First-principles data

r2SCAN meta-GGA predicts that a Ga atom (bonded to 5 O; to 4 O without the defect; 3.77 Å from the defect) at an O vacancy holding one H (charge +1; as H on metal; the missing O was bonded to 3 Ga; nearest metals Ga at 1.7 Å, Ga at 1.9 Å, Ga at 2.1 Å, Ga at 3.3 Å and Ga at 3.4 Å) in a-Ga2O3 (remark: not checked against measurements; a learned potential made the glass; without the cell's charged background, about 0.2 eV higher per unit of positive charge; with the core hole its sign may differ) has an initial-state chemical shift of the Ga 1s binding energy from its mean in the defect-free film of 0.12 eV and an initial-state chemical shift of the Ga 1s XPS binding energy from the same atom's defect-free value of -0.17 eV.